DFT results

Ga_Al in RuAl(110) (Al/Ru-terminated, site depth 2.1 Å); rev-vdW-DF2; height of Ga above the clean surface's top atoms: -2.11 Å; displacement of Ga from the lattice site: 0.01 Å; distance from Ga to the nearest Ru: 2.57 Å; distance from Ga to the nearest Al: 3.00 Å; Bader charge of Ga: 0.43 e; largest displacement of a host atom: 0.02 Å